Computed values

Ta₃PrO₉ (P2₁/m, No. 11) by r2SCAN -> shear modulus μ 92 GPa, Young's modulus (Y) 229 GPa
Zn₃Sr₂As₂O₂ (I4/mmm, No. 139) by r2SCAN -> elongation of the equilibrium crystal shape 1, flatness of the Wulff construction 1.22, Wulff area fraction of the main facet family 38 %, ⟨γ⟩_Wulff 0.749 J/m2, nanoparticle formation energy (size 5 nm) -1.385 eV/atom, ECS sphericity 0.92
(221̄) ScBiO₄ surface (C2/c, No. 15) by r2SCAN -> ionization potential (IP) 6.26 eV
(100) Ga₃Co₄Ti surface (I4/mmm, No. 139) by r2SCAN -> r2SCAN E_ads(H₂O, molecular) -0.87 eV
InBiS₂ (P2₁/m, No. 11) by r2SCAN -> mean atomic volume 27.0 Å3/atom
Sc₈Mg₄₈CuLi₇O₆₄ (I4/mmm, No. 139) by r2SCAN -> net magnetic moment μ 0.00 μB/atom
SnCoY (Pnma, No. 62) by r2SCAN+rVV10 -> net magnetic moment μ 0.00 μB/atom
diopside (MgCaSi₂O₆), (110) slab by G0W0 from r2SCAN, with the vacuum from r2SCAN -> electron affinity χ of the lowest-energy surface from G_0W_0 1.13 eV, G0W0 ionization potential of the most stable surface 9.67 eV